formula & space group & case & theory & remark & radial force constant for the shortest Y–Si contact (counting Si atoms neighbouring Y or its unrelaxed site) [eV/Å²] & Y–Si stretching force constant for the 2nd nearest Si atom among the neighbors of Y and of its initial site [eV/Å²] & Y–C stretching force constant for the 2 nearest C atoms among the neighbors of Y and of its initial site [eV/Å²] & radial force constant for the 3rd to 4th shortest Y–Si contacts (counting Si atoms neighbouring Y or its unrelaxed site) [eV/Å²] \\
\hline
4H-SiC & P6$_3$mc & Y on the C site, 4H, C k site, +3 charge state, off-center Y, resembling a vacancy–interstitial pair & DFT-PBEsol & from a small supercell, whose images affect the defect strongly; sensitive to a small gap between the defect's levels & 14.1 & 16.2 & 5.6 & 5.3 \\